Simulation summary

According to LDA (VWN), tetragonal NbTaCSi (P4/mmm) has a density of states within about 0.2 eV of the Fermi level of 0.517 states/eV per atom and a mean Fermi velocity of 5.928 10⁵ m/s.
According to PBEsol, NaFeO2 (C2/m) (-2% uniaxial strain along [001]) has a lattice constant a of 5.341 Å, a lattice constant b of 2.958 Å, a lattice constant c of 5.476 Å, a density of 4.484 g/cm³, a mean distance to the nearest neighbour of 2.084 Å and a shortest distance from Na to its first shell of neighbours of 2.325 Å. In experiments on unstrained NaFeO2 (phase not stated), the density is 4.05 g/cm³.
At the PBE+D3(BJ) level, a free-standing 2D crystal of TlGaSSe (remark: doubtful) shows an ionization potential of 5.10 eV.
According to r2SCAN+D3(BJ), orthorhombic TaNbW2Se8 (Pmm2) has a longest distance from Ta to its first shell of neighbours of 2.583 Å.
According to RPBE, tetragonal AgNiCu2 (P4mm) (constrained to the CoNiCu2 lattice) (remark: doubtful) has a density of states within about 0.2 eV of the Fermi level of 0.447 states/eV per atom.
At the PBEsol level, Cr3Hf2ZrN6 (Amm2) (at 8 GPa) shows a volume of 10.0 Å³ per atom.
According to PBE+U, monoclinic MnCo2P2O8 (P21/c) has a formation energy of -2.28 eV per atom.
At the PBEsol level, monoclinic OsSbSe (P21/c) (biaxially strained by +1.6% in the (001) plane) (remark: doubtful) shows a mean electron effective mass of 0.60 electron masses.
According to LDA, rhombohedral Cs2ClI (R-3m) has a mean electron effective mass of 0.34 electron masses.
At the HSE06 level, monoclinic Cd3HgZnTe5 (Cm) shows a calculated smallest direct gap of 1.325 eV.
According to PBEsol, RbYOS (Pmm2) (remark: doubtful) has a hole mass (harmonic mean over directions) of 0.840 m_e.
At the PBEsol level, KScTi2O6 (Amm2) (remark: doubtful: it includes the strain energy of another functional's geometry) shows a formation energy of -2.95 eV per atom.